We ran RPBE on r2SCAN+rVV10 geometries on one niobium atom on an unsupported 1T-phase HfS2 monolayer with one sulfur vacancy on the upper side (remark: the same calculation in r2SCAN+rVV10 missed its lab check) and found that its E_bind at the most favourable binding site, free-atom reference, positive when bound is 4.74 eV, its saddle-point energy for passing through, measured from the free-atom limit is -2.22 eV, its ΔE at the most stable site, relative to an adatom on the defect-free sheet is -0.41 eV and its saddle-point energy for permeation through the sheet, relative to an adatom on the pristine sheet is 2.11 eV. When the gas-phase dissociative ionization e⁻ + Zr(NCO)(NMe2)3 → Zr(NCO)(NMe2)2 + NMe2⁺ (rearranged) + 2 e⁻ is calculated with ωB97M-V//ωB97X-D3(BJ) (remark: not checked against measurements), the 0 K thermochemical limit for the reaction is 9.61 eV.